a free-standing (100) film of 6 cation layers cut from body-centred tetragonal (P42/mnm) GaN (5.5 × 5.5 × 3.2 Å cell setting, 2×1 lateral supercell, uptake of 2 H2O per 35 Å² of each surface) was studied in PBEsol on r2SCAN+rVV10 geometries (remark: not checked against measurements), where its energy relative to the bulk wurtzite (P63mc) phase and free H2O at 0 K equals 28.7 meV per cation and its energy of the crystal that it was cut from relative to the bulk wurtzite (P63mc) phase equals 114.1 meV per cation.
a free-standing (110) film of 10 cation layers cut from zinc blende (F-43m) AlN (4.4 × 4.4 × 4.4 Å cell setting, 2×2 lateral supercell, uptake of 3 H2O per 54 Å² of each surface) was studied in r2SCAN on r2SCAN+rVV10 geometries (remark: not checked against measurements), where its energy relative to the bulk wurtzite (P63mc) phase and free H2O at 0 K equals -41.9 meV per cation and its energy of the crystal that it was cut from relative to the bulk wurtzite (P63mc) phase equals 48.1 meV per cation.
Within PBEsol on r2SCAN+rVV10 geometries, a free-standing (10-10) film of 6 cation layers cut from wurtzite (P63mc) ZnO (2×1 cell, with 2 H2O taken up on each face per 34 Å² cell) (remark: not checked against measurements) is found to have an energy relative to the bulk wurtzite (P63mc) phase and free H2O at 0 K of -53.8 meV per cation.